First-principles data

At the DFT-PBE level, YAlO3 in R-3c (started as R-3c) shows a calculated minimum direct band gap of 5.106 eV.

At the HSE06@PBE level, Mg2ZnO3 in Pmmm (at 6 GPa) shows a calculated minimum direct band gap of 4.785 eV.

At the DFT-HSE06 level, macedonite (lead(II) titanate) (-1% biaxial strain in the (110) plane) shows a calculated minimum direct band gap of 3.631 eV.

According to HSEsol, BaSrZrTiO6 in Pmm2 (+4.5% biaxial strain in the (001) plane, other dimensions held) has a calculated minimum direct band gap of 4.055 eV.

According to PBE0@PBE, an atomically thin sheet of W2MoS3Se3 (+3% biaxial strain in its plane) has a calculated minimum direct band gap of 2.492 eV.

At the HSE06@PBE level, GeSi2O6 in C222 (+3% uniaxial strain along [001]) shows a calculated minimum direct band gap of 6.489 eV.

At the PBE+D3 level, elpasolite caesium silver antimony chloride (-1% uniaxial strain along [001]) shows a calculated minimum direct band gap of 2.383 eV.

According to HSE06@PBE, Cs4RbF5 in C2/m has a calculated minimum direct band gap of 7.501 eV.

According to PBEsol0, BiSb3SeTe5 in R3m has a calculated minimum direct band gap of 0.722 eV.

According to B3LYP, SnSiO4 in Cmmm has a calculated minimum direct band gap of 4.602 eV.

According to DFT-PBE, PbSrSn2O6 in P4/mmm has a calculated minimum direct band gap of 1.921 eV.

According to HSE06@PBE, Pb2HfZrO6 in P4/mmm has a calculated minimum direct band gap of 3.515 eV.